Simulation summary

substitutional C on the Se site in freestanding 2H-WSe2 monolayer by rev-vdW-DF2 (remark: not checked against measurements) → formation energy when neutral (from graphite and solid Se) 2.91 eV
Nb-on-Mo substitutional defect in suspended monolayer 2H-MoS2 subjected to 2% equibiaxial tension by r2SCAN+rVV10 (remark: not checked against measurements) → formation energy of the neutral defect, referenced to bcc Nb and bcc Mo -0.73 eV
substitutional Co on the Mo site in freestanding 2H-MoSe2 monolayer by rev-vdW-DF2 (remark: not checked against measurements) → E_f(q = 0), μ_Co = μ(hcp Co), μ_Mo = μ(bcc Mo) 3.20 eV
substitutional Pd on the S site in freestanding 2H-WS2 monolayer by HSE06 (remark: a hybrid suits the metal reservoir poorly; a lower bound, as the guest's own compounds aren't counted; not checked against measurements) → formation energy of the neutral defect, W-rich, relative to face-centred cubic Pd 1.09 eV, formation energy of the neutral defect, S-rich, relative to face-centred cubic Pd 2.47 eV
substitutional O on the Te site in freestanding 2H-MoTe2 monolayer by rev-vdW-DF2 (remark: a lower bound, as the guest's own compounds aren't counted; not checked against measurements) → neutral-state formation energy, Mo-rich, relative to O2 gas for O -2.22 eV, neutral-state formation energy, Te-rich, relative to O2 gas for O -1.95 eV
Zn on B's site in free-standing monolayer h-BN by HSE06 (remark: depends on the cell's size; not checked against measurements) → formation energy when neutral (from hcp Zn and α-B) 7.15 eV
an adatom of H on free-standing monolayer 1T-PtSe2 by rev-vdW-DF2 (remark: not checked against measurements) → formation enthalpy of the neutral defect with respect to H2(g) 0.93 eV
Se-site Cl in free-standing GaSe single layer by r2SCAN+rVV10 (remark: not checked against measurements) → zero-charge defect formation energy, reservoirs Cl2 gas and elemental solid Se 0.84 eV
S-site F in free-standing GaS single layer by rev-vdW-DF2 (remark: not checked against measurements) → ΔHf of the neutral defect from F2 gas and α-S -0.76 eV